| compound | symmetry | system | theory | result |
|---|---|---|---|---|
| MnNi6Pt | P4/mmm, tetragonal | - | MACE-MPA-0 (machine-learned potential) | mean atomic volume 11.8 Å3/atom |
| Sn2ZrPtS4Se4 | - | ultrathin sheet, +1.5% uniaxial strain in its plane, at right angles to a shortest lattice vector | DFT-PBEsol | electron affinity 5.30 eV |
| SiGe | Cm | at 1 GPa | DFT-PBEsol | unit cell dimension a 12.97 Å; length of lattice vector b 3.916 Å; cell length c 5.532 Å; calculated density 3.945 g/cm³; average distance from each atom to its closest neighbor 2.373 Å; shortest Ge–neighbor distance in the first coordination shell 2.395 Å |
| TaHfCN | R3m | on the lattice of TaNbCN | LAK | theoretical VBM–CBM gap 0.00 eV |